Simulation summary

HSE06 (relaxed in HSE06) run on hydrogen interstitial in melt-quenched amorphous InGaZnO4 (3 K/ps), 168-atom supercell, sample 1, E_F at the CBM, referenced to ½H2 (remark: a learned potential made the glass; the activation energy is too high, to judge by measurements; corrected for the glass's own relaxation) finished: E_f + E_m (lowest formation energy, long-range migration barrier), q = +1 = 0.35 eV
r2SCAN run on interstitial H in amorphous In-W-Zn oxide (In:W:Zn = 3:1:2), mean over samples, Fermi level at the conduction band minimum, against ½H2 (remark: a learned potential made the glass; the activation energy is too high, to judge by measurements on In-Ga-Zn oxides) finished: E_f + E_m (lowest formation energy, long-range migration barrier), q = +1 = 0.41 eV